{"formula": "ordered Zr0.5Ti0.5Si0.75Ge0.25", "sg": "No. 6", "case": "strained +2.25% in shear between [100] and [001]", "xc": "MACE-MPA-0 (machine-learned potential)", "E_strained − E_unstrained [meV/atom]": 2.240, "tangential stress [GPa]": 1.942}
{"formula": "CaF2-type NiSi2", "case": "pressurized to 12 GPa", "xc": "GFN1-xTB (tight binding)", "remark": "without LO-TO splitting", "top zone-centre optical mode [cm^-1]": 271}
{"formula": "YInAl2O6", "sg": "No. 155", "case": "-2% (0001) biaxial strain", "xc": "DFT-PBE", "cell length a [Å]": 5.163, "lattice constant c [Å]": 13.02, "density ρ [g/cm^3]": 5.862, "mean distance to the closest neighbouring atom [Å]": 1.940, "minimum distance from In to its nearest neighbors [Å]": 2.098, "longest In–X distance (X = first-shell neighbor) [Å]": 2.098}
{"formula": "InAl2PAs2", "sg": "No. 119", "case": "pressurized to 0.5 GPa", "xc": "GLLB-SC", "remark": "doubtful", "effective mass of electrons [m0]": 0.16}
{"formula": "GaTe", "sg": "No. 186", "lab value": "GaTe (C2/m): formation enthalpy -78.8 kJ/mol (298 K, calorimetry)", "xc": "PBE+D3", "remark": "doubtful: it includes the strain energy of another functional's geometry", "formation energy from the elements [eV atom⁻¹]": -0.36}
{"formula": "NbMo2Se4", "sg": "No. 12", "case": "+3% [001] uniaxial strain", "xc": "DFT-PBEsol", "electronic density of states near the Fermi level (within about 0.2 eV) [states/eV per atom]": 0.527, "E_strained − E_unstrained [meV/atom]": 6.227, "tension-positive uniaxial stress [GPa]": 3.895}
{"formula": "HfVN2", "sg": "P4/mmm", "case": "spins ferromagnetic", "xc": "WC", "remark": "doubtful", "total magnetic moment per atom [μ_B/atom]": 0.26}
{"formula": "RbCaBr3", "sg": "No. 221", "xc": "DFT (r2SCAN)", "effective mass of electrons [m0]": 0.38}
{"formula": "TiGe", "sg": "No. 216", "xc": "DFT (r2SCAN)", "volume per atom [Å3/atom]": 24.7}
{"formula": "ZrOTe", "sg": "P-4m2", "xc": "PET-MAD-S 1.6 (machine-learned potential)", "volume per atom [Å3/atom]": 24.5}
{"formula": "LiMnGe2O6", "sg": "No. 21", "xc": "PBE+U", "volume per atom [Å3/atom]": 15.2}
{"formula": "ordered SrBr1.5I0.5", "sg": "No. 187", "case": "+1.5% (10-10) biaxial strain", "xc": "PET-OMAD-S+D3(BJ) (machine-learned potential)", "volume per atom [Å3/atom]": 46.3}